Simulation summary

According to r2SCAN-D4//ωB97X-D3(BJ), gaseous IrCl(NH2) (name: amidochloroiridium) (remark: not checked against measurements; a ground state's spin is unsure) has a vertical IE of 8.81 eV, an adiabatic ionization potential of 8.62 eV, a vertical electron affinity of 1.69 eV and an adiabatic EA of 2.03 eV. According to r2SCAN-D4//ωB97X-D3(BJ), gaseous ScF (name: scandium monofluoride) (remark: not checked against measurements; not a one-electron transition, so may not be a spectrum's first strong band) has a vertical IE of 6.46 eV. At the r2SCAN-D4//ωB97X-D3(BJ) level, gaseous TaCl5(NHMe2) (name: pentachloro(dimethylamine)tantalum) (remark: not checked against measurements) shows a vertical IE of 9.84 eV, a first adiabatic ionization energy (cation fragmented but still loosely held together) of 8.65 eV, a vertical electron affinity of 1.75 eV, an adiabatic EA of 2.04 eV and an anion vertical detachment energy of 2.27 eV. At the PBE0-D3(BJ)//ωB97X-D3(BJ) level, gaseous InF3(thf) (name: trifluoro(tetrahydrofuran)indium) (remark: not checked against measurements) shows a vertical IE of 11.19 eV, an AIE (cation rearranges) of 9.51 eV, a vertical electron affinity of 0.26 eV, an adiabatic electron affinity for forming the anion as weakly bound fragments of 1.59 eV and an anion VDE (anion is a weakly bound complex of fragments) of 3.92 eV. According to CCSD(T)//ωB97X-D3(BJ), gaseous Co(NH2)2 (name: diamidocobalt) (remark: not checked against measurements) has a vertical IE of 8.27 eV and an adiabatic ionization potential of 8.19 eV. At the PBE0-D3(BJ)//ωB97X-D3(BJ) level, gaseous TaF5(OMe2) (name: (dimethyl ether)pentafluorotantalum) (remark: not checked against measurements) shows a vertical IE of 11.73 eV, a first adiabatic ionization energy (cation fragmented but still loosely held together) of 10.26 eV, an adiabatic EA of 0.36 eV and an anion vertical detachment energy of 1.26 eV. According to B2GP-PLYP-D3(BJ)//ωB97X-D3(BJ), gaseous Sb(OEt)2 (name: diethoxoantimony) (remark: not checked against measurements) has a vertical IE of 7.29 eV, an adiabatic ionization potential of 6.71 eV, a vertical electron affinity of 0.80 eV, an adiabatic EA of 1.18 eV and an anion vertical detachment energy of 1.30 eV. At the CCSD(T)//ωB97X-D3(BJ) level, gaseous H3PO3 (name: phosphonic acid) shows a vertical IE of 11.64 eV. According to CCSD(T)//ωB97X-D3(BJ), gaseous AlMe(AsH3) (name: (arsine)(methyl)aluminium) (remark: not checked against measurements) has a vertical IE of 7.28 eV and an adiabatic ionization potential of 6.82 eV. According to r2SCAN-D4//ωB97X-D3(BJ), gaseous V(OiPr)3 (name: triisopropoxovanadium) (remark: not checked against measurements) has a vertical IE of 6.57 eV, an adiabatic ionization potential of 5.85 eV, a vertical electron affinity of 0.10 eV, an adiabatic EA of 0.68 eV and an anion vertical detachment energy of 1.39 eV. According to r2SCAN-D4//ωB97X-D3(BJ), gaseous SnH3(iPr) (name: trihydrido(isopropyl)tin) (remark: not checked against measurements) has a vertical IE of 9.22 eV and a first adiabatic ionization energy (cation fragmented but still loosely held together) of 8.16 eV. According to B2GP-PLYP-D3(BJ)//ωB97X-D3(BJ), gaseous Sn(allyl)Me3 (name: (allyl)trimethyltin) (remark: not checked against measurements) has a vertical IE of 8.37 eV and an adiabatic ionization potential of 7.58 eV. At the r2SCAN-D4//ωB97X-D3(BJ) level, gaseous AlH2Me (name: dihydrido(methyl)aluminium) (remark: this method's mean absolute error is over its lab check's limit) shows a vertical IE of 10.23 eV. At the ωB97M-V//ωB97X-D3(BJ) level, gaseous Al(NEtMe)3 (name: tris(ethylmethylamido)aluminium) shows a vertical IE of 7.81 eV. At the PBE0-D3(BJ)//ωB97X-D3(BJ) level, gaseous Sn(iPr) (name: isopropyltin) (remark: not checked against measurements) shows a vertical IE of 6.64 eV, an adiabatic ionization potential of 6.57 eV, a vertical electron affinity of 0.96 eV, an adiabatic EA of 1.07 eV and an anion vertical detachment energy of 1.06 eV. According to PBE0-D3(BJ)//ωB97X-D3(BJ), gaseous Hf(O)H (name: hydridooxohafnium) (remark: not checked against measurements) has a vertical IE of 7.55 eV, an AIE (cation rearranges) of 7.31 eV, a vertical electron affinity of 1.31 eV, an adiabatic EA of 1.33 eV and an anion vertical detachment energy of 1.41 eV. According to ωB97M-V//ωB97X-D3(BJ), gaseous Zr(OiPr)3 (name: triisopropoxozirconium) (remark: not checked against measurements) has a vertical IE of 5.87 eV, an adiabatic ionization potential of 5.62 eV, a vertical electron affinity of 0.18 eV, an adiabatic EA of 0.28 eV and an anion vertical detachment energy of 0.29 eV. At the B2GP-PLYP-D3(BJ)//ωB97X-D3(BJ) level, gaseous PI2 (name: phosphorus diiodide) (remark: not checked against measurements) shows a vertical IE of 8.05 eV, an adiabatic ionization potential of 8.05 eV, a vertical electron affinity of 1.80 eV, an adiabatic EA of 1.99 eV and an anion vertical detachment energy of 2.00 eV. At the PBE0-D3(BJ)//ωB97X-D3(BJ) level, gaseous CFClI2 (name: chlorofluorodiiodomethane) shows a vertical IE of 9.27 eV. According to r2SCAN-D4//ωB97X-D3(BJ), gaseous AlMe(SiMe3) (name: methyl(trimethylsilyl)aluminium) (remark: not checked against measurements) has a vertical IE of 6.53 eV, an adiabatic ionization potential of 5.77 eV, a vertical electron affinity of 0.62 eV, an adiabatic EA of 0.90 eV and an anion vertical detachment energy of 1.22 eV. At the ωB97M-V//ωB97X-D3(BJ) level, gaseous TiCpMe (name: (cyclopentadienyl)(methyl)titanium) (remark: not checked against measurements) shows a vertical IE of 6.32 eV, an adiabatic ionization potential of 6.21 eV and a vertical electron affinity of 0.05 eV. According to B2GP-PLYP-D3(BJ)//ωB97X-D3(BJ), gaseous W(CO)(NH3) (name: ammine(carbonyl)tungsten) (remark: not checked against measurements) has a vertical IE of 5.84 eV, an adiabatic ionization potential of 5.82 eV, a vertical electron affinity of 0.23 eV, an adiabatic EA of 0.46 eV and an anion vertical detachment energy of 0.56 eV. According to B2GP-PLYP-D3(BJ)//ωB97X-D3(BJ), gaseous AsH2Me (name: methylarsine) has a vertical IE of 9.59 eV and an adiabatic ionization potential of 8.91 eV. According to ωB97M-V//ωB97X-D3(BJ), gaseous FeI(CO)2 (name: dicarbonyliodoiron) (remark: not checked against measurements) has a vertical IE of 8.16 eV and an adiabatic ionization potential of 7.74 eV.